Q: What does r2SCAN+rVV10 on r2SCAN geometries give for one impact of a neutral 50 eV Ar atom on Cu(111) loaded with 9.1 Cl per nm², starting from the bare surface (incident along the normal, aimed at a point 0.1 Å from the highest atom, which is Cl, on a line that passes 0.11 Å from Cl 1.6 Å above the top and 1.10 Å from Cu 0.4 Å below the top, slab at 0 K) (remark: not checked against measurements; the adsorbed layer starts crowded, so much of this may come from its strain's release; collision chains can meet their periodic images in this cell; a longer run might end differently; one trajectory, not a mean)?
A: The net energy change of the relaxed slab plus any departed species at rest, relative to the pristine slab and the free projectile is 0.25 eV.

Task: estimate the PBEsol on r2SCAN geometries result for one impact of a neutral 25 eV Ar atom on Si(111)–CH3 (incident along the normal, on a line that passes 1.03 Å from H 2.3 Å above the top and 1.30 Å from H 2.3 Å above the top, slab at 0 K) (remark: not checked against measurements; a longer run might end differently; one trajectory, not a mean).
Answer: net energy change after the Ar impact: relaxed slab with the Ar plus whatever left it at rest, minus pristine slab plus free Ar 5.88 eV

Q: What does r²SCAN give for one impact of a neutral 35 eV Ar atom on bare a-Al2O3 surface (incident along the normal, aimed at a point 0.1 Å from the middle of the widest gap between the top atoms, on a line that passes 0.60 Å from O 1.6 Å below the top and 1.78 Å from Al 1.7 Å below the top, slab at 0 K) (remark: not checked against measurements; one trajectory, not a mean; a learned potential made the glass)?
A: The net energy change of the relaxed slab plus any departed species at rest, relative to the pristine slab and the free projectile is 2.17 eV.

Q: What does r²SCAN give for one impact of a neutral 25 eV Ar atom on initially bare monoclinic HfO2(-111), after adding 10.7 HCl per nm² (incident along the normal, on a line that passes 1.65 Å from Cl 1.4 Å below the top and 0.67 Å from H 4.0 Å below the top, slab at 0 K) (remark: not checked against measurements; a longer run might end differently; one trajectory, not a mean)?
A: The net energy change of the relaxed slab plus any departed species at rest, relative to the pristine slab and the free projectile is 2.62 eV.